[HSE06] Mo3WO12 (space group Cm, no. 8): calculated smallest valence-to-conduction band gap at the same k-point = 2.388 eV